Calculated properties

## rock-salt lead telluride, n-type conduction
HSE06 with spin–orbit coupling results
(S²σ/τ)_max at T = 300 K subject to abs(S) ≥ 100 μV/K: 4.8 ×10¹⁰ W/(m K² s)
(S²σ/τ)_max at T = 600 K subject to abs(S) ≥ 100 μV/K: 15 ×10¹⁰ W/(m K² s)
(S²σ/τ)_max at T = 900 K subject to abs(S) ≥ 100 μV/K: 40 ×10¹⁰ W/(m K² s)